DFT results

We ran HSE06 ΔSCF on r2SCAN+rVV10 geometries on a C atom (bonded to H, 2 C and Ru; C-C 1.43 Å, C-Ru 2.19 Å; one of 2 alike) of gaseous (2,4-dimethylpentadienyl)(ethylcyclopentadienyl)ruthenium (Ru(EtCp)(dmpd)) (gas phase, single molecule) (remark: its lab check passed, but lacked some of these elements) and found that its core-level C 1s binding energy (from the vacuum level, calibrated to one measured line) is 289.93 eV and its core-level C 1s binding-energy shift (relative to C bonded to 4 H in gaseous CH4) is -0.91 eV. When a C atom (in a molecule with no bond to the surface; bonded to H, 2 C and Ru; one of 5 alike) of intact adsorbed RuCpEt(CO)2 on amorphous SiO$_{2}$ surface at a coverage of 4.1 OH per nm² (0.69 nm⁻² coverage) is calculated with PBEsol ΔSCF on r2SCAN+rVV10 geometries (remark: its lab check passed, but had no case like this; one small patch, and a learned potential made the glass; the surface is metastable, as it has a lower form), the core-level C 1s binding energy (from the vacuum level of the adsorbate-free surface, calibrated to one measured line) is 290.28 eV. We ran r2SCAN ΔSCF on r2SCAN+rVV10 geometries on a C atom (in C2H5O; bonded to 3 H and C) of reacted Si(OEt)4 (split into C6H15O3Si (on Ir and O) and C2H5O (on Ir)) on (111) surface of iridium with 25% of its fcc hollows occupied by oxygen in a 2×2 superstructure (0.98 nm⁻² coverage) (remark: its lab check passed, but had no case like this; other products may be lower) and found that its core-level C 1s binding energy (from the Fermi level, calibrated to one measured line) is 283.56 eV. When a C atom (bonded to 3 H and N; one of 10 alike) of intact adsorbed Ta(NMe2)5 on bare TiN(100) (coverage 0.86 per nm²) is calculated with r2SCAN ΔSCF on r2SCAN+rVV10 geometries (remark: its lab check passed, but had no case like this; the hole is probably overscreened in this small cell), the core-level C 1s binding energy (from the Fermi level, calibrated to one measured line) is 286.17 eV. When a C atom (in C5H13O2Si; bonded to 2 H, C and Si) of reacted Si(nPr)(OMe)3 (split into C5H13O2Si (on Mo) and CH3O (on Mo)) on clean (110) surface of molybdenum (0.65 nm⁻² coverage) is calculated with PBEsol ΔSCF on r2SCAN+rVV10 geometries (remark: its lab check passed, but had no case like this; other products may be lower), the core-level C 1s binding energy (from the Fermi level, calibrated to one measured line) is 284.15 eV. When a C atom (in C3H9Si; bonded to 3 H and Si, and to Al of the surface) of reacted SiMe4 (split into C3H9Si (on Al and N) and CH3 (on Al)) on bare (10-10) face of AlN (1.08 nm⁻² coverage) is calculated with PBEsol ΔSCF on r2SCAN+rVV10 geometries (remark: its lab check passed, but had no case like this; other products may be lower), the core-level C 1s binding energy (from the vacuum level of the adsorbate-free surface, calibrated to one measured line) is 289.84 eV. We ran PBEsol ΔSCF on r2SCAN+rVV10 geometries on a C atom (bonded to N and 2 C) of intact adsorbed aniline on ZnO(0001) (wurtzite, hydroxylated, 5.6 bridging OH/nm²) (0.92 nm⁻² coverage) (remark: the slab has an unscreened polarization field; the slab's own field lowers the top's lines by roughly 0.2 eV against the substrate's; a bond of the surface opens) and found that its core-level C 1s binding energy (from the vacuum level of the adsorbate-free surface, calibrated to one measured line) is 289.71 eV. We ran HSE06 ΔSCF on r2SCAN+rVV10 geometries on a C atom (in C5H13O2Si; bonded to 3 H and O; one of 2 alike) of the adsorbed product of the step Si-H* + Si(nPr)(OMe)3 → Si-Si(nPr)(OMe)2* + MeOH on dimerized Si(100) (2×1) with a monolayer of H, one on each dimer atom (0.85 nm⁻² coverage) (remark: its lab check passed, but had no case like this; the product may have lower forms) and found that its core-level C 1s binding energy (from the vacuum level of the adsorbate-free surface, calibrated to one measured line) is 290.92 eV.